DFT results

At the TASK level, a Si dangling bond (backed by three Si, a centre of the Pb family) near the interface of SiO2 on Si(001) (model 3) (0.9 Å into the Si from interface 1) (remark: one site in one model; one charge is only metastable; the same calculation in HSE06 failed its lab check) shows a thermodynamic charge-state transition energy (+1/0) from the top of the silicon valence band of -0.31 eV.